Compound & Space group & Method & Average volume per atom [Å3/atom] \\
\hline
CdHg3S3Se & Amm2 & PET-MAD-S 1.6 (machine-learned potential) & 26.8 \\
RuIr & P4/mmm & PBEsol & 13.7 \\